BeSe6Zn5 (P3m1) by DFT (LDA) → effective mass of electrons 0.11 m_0
Cd4S2SeTe (Cm) by DFT (PBEsol) → effective mass of electrons 0.07 m_0
PoSe2 (C2/m) by r2SCAN+D3(BJ) (remark: doubtful) → effective mass of electrons 0.18 m_0
Au4Br3FSe4 (P1) by HLE16 → effective mass of electrons 0.44 m_0
AlLi2Se4Tl (I-4) by PBEsol+D3(BJ) → effective mass of electrons 0.26 m_0
cubic double perovskite Ba2O6WZn by DFT (PBEsol) → effective mass of electrons 1.44 m_0
LuNaPo2 (R-3m) by vdW-DF-C09 → effective mass of electrons 0.39 m_0
Al2NP (P3m1) by DFT (r2SCAN) (remark: doubtful: the gap is so narrow that the bands may be inverted) → effective mass of electrons 0.23 m_0